Computed values

corundum (Al2O3), Cd_{Al}, charge +1, spin 1, about C3 symmetry, nucleus: Al with 6 O at 1.85 to 1.98 Å, 1.88 Å from the atom with the most spin, mean of 3 alike; r²SCAN on HSE06 geometries (remark: the isotropic part lacks core polarization); isotropic ²⁷Al HFCC -4.17 MHz; ²⁷Al dipolar hyperfine coupling b (A_∥ = a_iso + 2b) 0.46 MHz